| Compound | System | Theory | Remark | Result |
|---|---|---|---|---|
| gas-phase reaction PtHCl(CO)2 + H2 → PtH2(CO)2 + HCl | - | ωB97X-D3(BJ) | - | reacting Pt-Cl bond length in reactant 1 2.29 Å; MBO of the reacting Pt–Cl bond in reactant 1 0.80; q(Pt) (Hirshfeld, reactant 1) 0.22 e; bond length r(H–H) for the reacting bond of reactant 2 0.76 Å; H-H Mayer bond order (reacting bond, second reactant) 1.00 |
| amorphous In-Ga-Zn-O (In:Ga:Zn = 10:1:1) | O atom (bonded to 2 In and 1 Ga; 3.24 Å from the defect) at an O vacancy (charge +2; the missing O was bonded to 2 In and 1 Zn; nearest metals Zn at 1.9 Å, In at 2.2 Å, In at 2.3 Å, In at 3.2 Å and In at 3.5 Å) | HSE06 on r2SCAN geometries | such values missed their lab check; a learned potential made the glass | nuclear quadrupole coupling constant C_Q of ¹⁷O 5.04 MHz |